- bare, unpassivated (1̄11) surface of the monoclinic polymorph of ZrO₂, surface Zr atom (bonded to 6 O, and to O of the adsorbate; 0.9 Å below the adsorbate-free surface's top heavy atom; one of 2 alike) beside intact adsorbed CoCp(CO)2, adsorbed at a surface density of 0.75 × 10¹⁴ per cm²: r²SCAN ΔSCF on r²SCAN+rVV10 geometries (remark: its lab check passed, but had no case like this; less sure for a transition metal in a compound) Zr 3d5/2 CLS in the initial-state approximation, relative to the substrate peak -0.01 eV